Compound  Functional  Remark  Result  experiment
F-43m AlSb(110) on Aea2 Si2CN4(100)  r²SCAN+rVV10 with HSE06 band edges  -  valence band lineup (film measured from the substrate) 1.75 eV; conduction band lineup (film measured from the substrate) -2.47 eV  -
InGaO3(11-20) with an aluminum arsenide (110) overlayer  r²SCAN+rVV10 with HSE06 band edges  -  valence band lineup (film measured from the substrate) 2.83 eV; conduction band lineup (film measured from the substrate) 1.51 eV  -
F-43m AlAs(110) on I-42d CuAlSe2(110), fit 3  r²SCAN+rVV10 with HSE06 band edges  this method missed its lab check  valence band lineup (film measured from the substrate) 0.30 eV; conduction band lineup (film measured from the substrate) -0.03 eV  -
zinc selenide (100) with an AlInAs2(001) [zincblende (100)] overlayer, coincidence cell 2  r²SCAN+rVV10 with HSE06 band edges  not checked against measurements  valence band lineup (film measured from the substrate) 0.48 eV; conduction band lineup (film measured from the substrate) -0.46 eV  -
magnesium germanium phosphide (110) with a Ca4Sb2O(001) overlayer  r²SCAN+rVV10 with HSE06 band edges  -  valence band lineup (film measured from the substrate) 0.80 eV; conduction band lineup (film measured from the substrate) 0.07 eV  -
lithium antimonide (100) with a Sr2Sn(100) overlayer  r²SCAN+rVV10 with HSE06 band edges  -  valence band lineup (film measured from the substrate) 0.20 eV; conduction band lineup (film measured from the substrate) -0.31 eV  -
Si3Ge(112) [diamond structure (110)] with a zinc tin phosphide (110) overlayer, coincidence cell 3  r²SCAN+rVV10 with dielectric-dependent hybrid r²SCAN band edges  not checked against measurements  valence band lineup (film measured from the substrate) -0.47 eV; conduction band lineup (film measured from the substrate) 0.51 eV  -
P-31m CaSb2O6(10-11) on Cmcm TlI(010)  r²SCAN+rVV10 with HSE06 band edges  -  valence band lineup (film measured from the substrate) -2.92 eV  -
hexagonal silicon nitride (10-10) with an antimony trisulfide (100) overlayer  r²SCAN+rVV10 with HSE06 band edges  -  valence band lineup (film measured from the substrate) 0.36 eV; conduction band lineup (film measured from the substrate) -3.65 eV  -
gallium antimonide (110) with a RbErO2(10-14) overlayer  r²SCAN+rVV10 with HSE06 band edges  4f levels left out  valence band lineup (film measured from the substrate) -2.40 eV; conduction band lineup (film measured from the substrate) 2.08 eV  -
P21/m PbTi3O7(001) on F-43m BeTe(111)B  r²SCAN+rVV10 with HSE06 band edges  -  valence band lineup (film measured from the substrate) -2.72 eV; conduction band lineup (film measured from the substrate) -1.82 eV  -
cadmium tin arsenide (100) with an indium arsenide (100) overlayer, coincidence cell 3  r²SCAN+rVV10  not checked against measurements  valence band lineup (film measured from the substrate) -0.03 eV; conduction band lineup (film measured from the substrate) 0.00 eV  -
Mg4Ta2O9(0001) with a gallium antimonide (111)A overlayer  r²SCAN+rVV10 with HSE06 band edges  -  valence band lineup (film measured from the substrate) 3.72 eV; conduction band lineup (film measured from the substrate) -1.55 eV  -
I-42d AgInS2(110) on P-4m2 InGaP2(112) [zincblende (110)], fit 2  r²SCAN+rVV10 with HSE06 band edges  not checked against measurements  valence band lineup (film measured from the substrate) -0.49 eV; conduction band lineup (film measured from the substrate) -0.82 eV  -
aluminum arsenide (110) with a cadmium germanium arsenide (110) overlayer  r²SCAN+rVV10 with HSE06 band edges  not checked against measurements  valence band lineup (film measured from the substrate) 0.65 eV; conduction band lineup (film measured from the substrate) -0.88 eV  -
strontium oxide (100) with a ScAlN2(010) [wurtzite (10-10)] overlayer  r²SCAN+rVV10 with HSE06 band edges  -  valence band lineup (film measured from the substrate) 2.06 eV; conduction band lineup (film measured from the substrate) 1.49 eV  -
F-43m GaP(110) on F-43m AlP(110)  DFT-HSE06  -  valence band lineup (film measured from the substrate) 0.59 eV  the interface of AlP with GaP (zincblende): valence band offset = 0.55 eV (GaP's edge is the higher)
TaVO5(010) with a SrGa2Te4(010) overlayer  r²SCAN+rVV10 with HSE06 band edges  -  valence band lineup (film measured from the substrate) 3.50 eV; conduction band lineup (film measured from the substrate) 0.85 eV  -
LiAlGe(110) with a cuprous oxide (110) overlayer  r²SCAN+rVV10 with HSE06 band edges  -  valence band lineup (film measured from the substrate) -1.02 eV; conduction band lineup (film measured from the substrate) 0.60 eV  -
copper indium diselenide (110) with a zinc tin arsenide (110) overlayer  r²SCAN+rVV10  not checked against measurements  valence band lineup (film measured from the substrate) 0.01 eV; conduction band lineup (film measured from the substrate) 0.28 eV  -
Cmc21 Bi2SiO5(110) on P-43m Cu3NbS4(110)  r²SCAN+rVV10 with HSE06 band edges  -  valence band lineup (film measured from the substrate) -1.08 eV  -
silicon(110) with an AlInP2(100) [zincblende (110)] overlayer, coincidence cell 3  DFT-HSE06  not checked against measurements  valence band lineup (film measured from the substrate) -0.54 eV; conduction band lineup (film measured from the substrate) 0.52 eV  -
InGaO3(0001) with a silver molybdate (111) overlayer  r²SCAN+rVV10 with HSE06 band edges  -  valence band lineup (film measured from the substrate) 1.76 eV; conduction band lineup (film measured from the substrate) 1.96 eV  -
gallium arsenide (100) with a cubic cadmium sulfide (100) overlayer, coincidence cell 2  DFT-HSE06  -  valence band lineup (film measured from the substrate) -1.17 eV  -
ruthenium diarsenide (101) with a HgCdTe2(001) [zincblende (100)] overlayer  r²SCAN+rVV10 with HSE06 band edges  -  valence band lineup (film measured from the substrate) 0.00 eV; conduction band lineup (film measured from the substrate) -0.56 eV  -
trigonal lanthanum oxide (01-11) with a bismuth oxysulfide (021) overlayer  r²SCAN+rVV10 with HSE06 band edges  -  valence band lineup (film measured from the substrate) 1.37 eV  -
indium phosphide (110) with an InGaAs2(100) [zincblende (110)] overlayer  DFT-HSE06  not checked against measurements  valence band lineup (film measured from the substrate) 0.47 eV; conduction band lineup (film measured from the substrate) -0.33 eV  -
F-43m ZnS(110) on Pnma Ca3SiO(001)  r²SCAN+rVV10 with HSE06 band edges  -  valence band lineup (film measured from the substrate) -2.53 eV; conduction band lineup (film measured from the substrate) 0.32 eV  -
R-3c NaNO3(0001) on Pnnm OsSb2(110)  r²SCAN+rVV10 with HSE06 band edges  -  valence band lineup (film measured from the substrate) -2.99 eV; conduction band lineup (film measured from the substrate) 1.26 eV  -
praseodymium oxychloride (001) with a thallium antimony telluride (10-14) overlayer  r²SCAN+rVV10 with HSE06 band edges  4f levels left out  valence band lineup (film measured from the substrate) 3.58 eV  -
indium phosphide (100) with a sodium bromide (100) overlayer  r²SCAN+rVV10 with HSE06 band edges  -  valence band lineup (film measured from the substrate) -2.77 eV; conduction band lineup (film measured from the substrate) 1.18 eV  -
Ama2 Sr2SnS4(010) on Cmcm BaZnOS(010)  r²SCAN+rVV10 with HSE06 band edges  -  valence band lineup (film measured from the substrate) 0.40 eV; conduction band lineup (film measured from the substrate) 0.60 eV  -